Simulation summary

| Compound | Symmetry | System | Method | Remark | Result |
|---|---|---|---|---|---|
| rhombohedral Sn$_2$Si$_6$C$_7$Ge | R3m, rhombohedral | - | r²SCAN+SOC | - | density of electronic states g(E) within roughly 0.4 eV on either side of the Fermi level 0.088 states/eV per atom |
| hexagonal AlMoTiC | P6$_3$mc, hexagonal | (11$\bar{2}$0)-oriented surface, 7.5 Å slab | HSE06 | doubtful: it includes the strain energy of another functional's geometry | surface energy γ 2.75 J m⁻² |
| orthorhombic AuMnZr$_6$ | Cmmm, orthorhombic | - | WC | - | calculated bandgap 0.00 eV |
| tetragonal Sc$_6$C$_2$Bi$_3$ | I4/mmm, tetragonal | (101)-oriented surface, 4.3 Å slab | r2SCAN | - | density of electronic states g(E) within roughly 0.2 eV on either side of the Fermi level 0.873 states/eV per atom |
| cubic Rh$_3$Sc | Pm$\bar{3}$m, cubic | (311)-oriented surface, 4.7 Å slab | HISS | - | density of electronic states g(E) within roughly 0.2 eV on either side of the Fermi level 0.701 states/eV per atom |
| rhombohedral IrFe$_3$Si$_4$ | R3, rhombohedral | neutral antisite Fe on the Ir sublattice, supercell size: 32 atoms, reference: pure elements | HSE06 | doubtful: it includes the strain energy of another functional's geometry | defect formation enthalpy ΔH$_f$ 1.56 eV |
| MoIr3 | P63/mmc | In substituting for Mo, 1 in 6 | MACE-MPA-0 (machine-learned potential) | - | energy of substitution 1.85 eV |
| tetragonal UNI | P4/nmm, tetragonal | - | rVV10+SOC | - | largest single-site spin moment (m$_{max}$) 1.686 μB; highest atom-resolved orbital moment m$_L$ in absolute value 1.797 μB |